Calculated properties

TiSi2 (Fddd), antisite disorder, long-range order parameter 0.89, where 1 is ordered and 0 random, atoms at rest, averaged over directions by LDA + Kubo-Greenwood on PBEsol geometries (remark: not checked against measurements) => residual resistivity ρ0 101 μΩ-cm
tetragonal Mo₂N (I4₁/amd), randomly located nitrogen vacancy defects (V_N), N-site fraction 36%, overall site fraction 12.0/100, no phonons, direction-averaged by PBEsol + Kubo-Greenwood (remark: not checked against measurements; the perfect host distorts too; even the perfect host changes shape in PBEsol, so it may not keep this structure; a cell changed shape, which a film might not allow) => residual resistivity ρ0 79.2 μΩ-cm, residual resistivity per unit defect concentration 6.6 μΩ cm per % of sites
cubic Ir (Fm3̄m), randomly distributed O interstitials, concentration of 2.9 per 100 host sites, no thermal vibrations, isotropic average by PBEsol + Kubo-Greenwood (remark: not checked against measurements) => residual resistivity ρ0 14.3 μΩ-cm, residual resistivity per unit defect concentration 5.0 μΩ cm per % of sites
tetragonal Al₃Ru₂ (I4/mmm), randomly distributed substitutional Ru on Al sites, Al-site fraction 10%, overall site fraction 6.0/100, no phonons, direction-averaged by LDA + Kubo-Greenwood on PBEsol geometries (remark: not checked against measurements; over 15% unsure, as the sampled cells differ; run without spin, though such a defect may be magnetic) => residual resistivity ρ0 175 μΩ-cm, residual resistivity per unit defect concentration 29 μΩ cm per % of sites
amorphous Ni₂Si (a-Ni₂Si), rapidly cooled from the melt, vibrations excluded by LDA + Kubo-Greenwood on PBEsol geometries (remark: the same calculation in r2SCAN missed its lab check on glasses; a learned potential made the glass) => residual resistivity 121 μΩ-cm
cubic Mo₃Si (Pm3̄n), randomly distributed substitutional Mo on Si sites, Si-site fraction 48%, overall site fraction 12.0/100, no phonons, direction-averaged by PBEsol + Kubo-Greenwood (remark: not checked against measurements) => residual resistivity ρ0 71.3 μΩ-cm, residual resistivity per unit defect concentration 6.0 μΩ cm per % of sites
orthorhombic Al₃Ni₅ (Cmmm), randomly located aluminum vacancy defects (V_Al), Al-site fraction 17%, overall site fraction 6.2/100, no phonons, direction-averaged by LDA + Kubo-Greenwood on PBEsol geometries (remark: not checked against measurements) => residual resistivity ρ0 73.8 μΩ-cm, residual resistivity per unit defect concentration 12 μΩ cm per % of sites
NiSi (Pnma), randomly placed interstitial O atoms, 6.2 per 100 lattice sites, atoms at rest, averaged over directions by r2SCAN + Kubo-Greenwood on PBEsol geometries (remark: not checked against measurements; a cell changed shape, which a film might not allow; not fully relaxed) => residual resistivity ρ0 115 μΩ-cm, residual resistivity per unit defect concentration 18 μΩ cm per % of sites
Co (P63/mmc), randomly placed interstitial C atoms, 3.1 per 100 lattice sites, begun with parallel moments, atoms at rest, averaged over directions, two spin channels in parallel by r2SCAN + Kubo-Greenwood on PBEsol geometries (remark: not checked against measurements; spin mixing could raise it; functionals differ widely on it; this functional tends to overestimate metals' moments) => residual resistivity ρ0 20.3 μΩ-cm, residual resistivity per unit defect concentration 6.5 μΩ cm per % of sites
amorphous IrSi (a-IrSi), rapidly cooled from the melt, vibrations excluded by LDA + Kubo-Greenwood on PBEsol geometries (remark: the same calculation in r2SCAN missed its lab check on glasses; the true value may be far higher, owing to localization; a learned potential made the glass) => residual resistivity 370 μΩ-cm
cubic Cu (Fm3̄m), randomly distributed substitutional Al on Cu sites, concentration of 5.8 per 100 host sites, no thermal vibrations, isotropic average by LDA + Kubo-Greenwood on PBEsol geometries (remark: not checked against measurements) => residual resistivity ρ0 4.8 μΩ-cm, residual resistivity per unit defect concentration 0.83 μΩ cm per % of sites
cubic Mo (Im3̄m), randomly distributed B interstitials, concentration of 12.0 per 100 host sites, no thermal vibrations, isotropic average by PBEsol + Kubo-Greenwood (remark: not checked against measurements) => residual resistivity ρ0 57.3 μΩ-cm, residual resistivity per unit defect concentration 4.8 μΩ cm per % of sites
trigonal NTa₂ (P3̄m1), randomly located nitrogen vacancy defects (V_N), N-site fraction 18%, overall site fraction 6.1/100, no phonons, direction-averaged by PBEsol + Kubo-Greenwood (remark: not checked against measurements; a cell changed shape, which a film might not allow) => residual resistivity ρ0 79.2 μΩ-cm, residual resistivity per unit defect concentration 13 μΩ cm per % of sites
hexagonal Si₂V (P6₂22), randomly distributed substitutional Si on V sites, V-site fraction 37%, overall site fraction 12.2/100, no phonons, direction-averaged by r2SCAN + Kubo-Greenwood on PBEsol geometries (remark: not checked against measurements; the host has few or slow carriers, so it may be off severalfold; the lattice partly rebuilt itself on relaxing; not fully relaxed) => residual resistivity ρ0 185 μΩ-cm, residual resistivity per unit defect concentration 15 μΩ cm per % of sites
hexagonal Al₅W (P6₃22), atomic site-swapping disorder, S_LRO = 0.74, versus 1 for the ordered crystal and 0 for random site occupancy, static ions, orientational average by r2SCAN + Kubo-Greenwood on PBEsol geometries (remark: not checked against measurements) => residual resistivity ρ0 178 μΩ-cm
cubic AlRh (Pm3̄m), randomly distributed substitutional Cu on Al sites, Al-site fraction 24%, overall site fraction 11.8/100, no phonons, direction-averaged by LDA + Kubo-Greenwood on PBEsol geometries (remark: not checked against measurements) => residual resistivity ρ0 39.3 μΩ-cm, residual resistivity per unit defect concentration 3.3 μΩ cm per % of sites